Calculations on hexagonal zirconium molybdenum sulfide (ZrMoS4) (space group P-6m2) with PBE+D3(BJ) yield a C33 of 57.94 GPa and a C44 of 8.44 GPa.
With DFT (PBE), we obtain for tetragonal Ag-Cu-Sn compound AgCuSn (space group I4/mmm) a C33 of 126.7 GPa, a C44 of 6.31 GPa, a ν_H of 0.407, an aggregate compressional wave velocity V_P of 3.220 km s⁻¹, a S-wave velocity of the polycrystalline material of 1.274 km s⁻¹ and an elastic-constant Debye temperature T_D of 160.9 K.
With DFT (PBEsol), we obtain for hexagonal ordered Sn0.5Ge0.5 (space group P63mc) a C33 of 116.7 GPa, a C44 of 25.74 GPa, a ν_H of 0.250, an aggregate compressional wave velocity V_P of 4.140 km s⁻¹, a S-wave velocity of the polycrystalline material of 2.389 km s⁻¹ and an elastic-constant Debye temperature T_D of 258.4 K.
Calculations on tetragonal ordered Mg0.2Zn0.8S (space group I-4) with DFT (PBEsol) yield a C33 of 98.62 GPa, a C44 of 41.84 GPa, a ν_H of 0.324, an aggregate compressional wave velocity V_P of 5.529 km s⁻¹, a S-wave velocity of the polycrystalline material of 2.824 km s⁻¹ and an elastic-constant Debye temperature T_D of 347.9 K.
With DFT (PBEsol), we obtain for tetragonal Th-Al compound Th2Al (space group I4/mcm) a C33 of 85.01 GPa, a C44 of 42.27 GPa, a ν_H of 0.325, an aggregate compressional wave velocity V_P of 3.327 km s⁻¹, a S-wave velocity of the polycrystalline material of 1.696 km s⁻¹ and an elastic-constant Debye temperature T_D of 188.4 K.
Calculations on rhombohedral lithium tantalum niobium oxide (Li2TaNbO6) (space group R-3) with DFT (PBE) yield a C33 of 275.5 GPa, a C44 of 110.9 GPa, a ν_H of 0.220, an aggregate compressional wave velocity V_P of 6.840 km s⁻¹, a S-wave velocity of the polycrystalline material of 4.097 km s⁻¹ and an elastic-constant Debye temperature T_D of 609.5 K.
With DFT (PBEsol), we obtain for hexagonal Nb5C2N3 (space group P-6m2) a C33 of 803.4 GPa, a C44 of 146.5 GPa and a ν_H of 0.256.
With DFT (PBEsol), we obtain for hexagonal sodium copper titanium sulfide (Na2CuTiS4) (space group P-6m2) a C33 of 44.86 GPa, a C44 of 11.01 GPa and a ν_H of 0.368.
With r²SCAN+D3(BJ)-ATM, we obtain for tetragonal LaSiGeTaO8 (space group I-4m2) a C33 of 413.5 GPa, a C44 of 69.82 GPa, a largest normal-mode wavenumber at the simulation cell's Brillouin-zone center of 1042 1/cm, a mixing enthalpy with respect to I-4m2 LaSi2TaO8 and I-4m2 LaGe2TaO8 of -11.53 meV atom⁻¹, a ν_H of 0.330 and an aggregate compressional wave velocity V_P of 6.986 km s⁻¹.
Calculations on rhombohedral zinc metasilicate (space group R3c) with DFT (PBEsol) yield a C33 of 382.3 GPa, a C44 of 127.4 GPa, a largest normal-mode wavenumber at the simulation cell's Brillouin-zone center of 812.7 1/cm, a ν_H of 0.255, an aggregate compressional wave velocity V_P of 8.927 km s⁻¹ and a S-wave velocity of the polycrystalline material of 5.118 km s⁻¹.
Calculations on tetragonal magnesium cadmium zinc telluride (MgCd2ZnTe4) (space group I-4) with DFT-LDA yield a C33 of 61.37 GPa and a C44 of 22.64 GPa.
Calculations on rhombohedral SnGeSTe (space group R3m) with DFT (PBEsol) yield a C33 of 54.71 GPa, a C44 of 40.15 GPa, a ν_H of 0.233, an aggregate compressional wave velocity V_P of 3.816 km s⁻¹, a S-wave velocity of the polycrystalline material of 2.252 km s⁻¹ and an elastic-constant Debye temperature T_D of 254.3 K.
With DFT (PBEsol), we obtain for tetragonal ThAsTe (space group P4/nmm) a C33 of 126.4 GPa, a C44 of 44.25 GPa, a ν_H of 0.292, an aggregate compressional wave velocity V_P of 3.912 km s⁻¹, a S-wave velocity of the polycrystalline material of 2.120 km s⁻¹ and an elastic-constant Debye temperature T_D of 236.5 K.
Calculations on Cd2HgSeTe2 (space group P3m1) with PBE+D3 yield a C33 of 65.32 GPa, a C44 of 10.61 GPa and a ν_H of 0.368.
Calculations on Pb3S2Se (space group I4/mmm) with DFT (PBEsol) yield a C33 of 146.0 GPa, a C44 of 18.48 GPa, a ν_H of 0.269, an aggregate compressional wave velocity V_P of 3.558 km s⁻¹, a S-wave velocity of the polycrystalline material of 2.001 km s⁻¹ and an elastic-constant Debye temperature T_D of 222.1 K.
Calculations on Sr2NF (space group R-3m) with DFT (PBE) yield a C33 of 83.81 GPa, a C44 of 23.54 GPa, a ν_H of 0.252, an aggregate compressional wave velocity V_P of 4.657 km s⁻¹, a S-wave velocity of the polycrystalline material of 2.680 km s⁻¹ and an elastic-constant Debye temperature T_D of 329.8 K.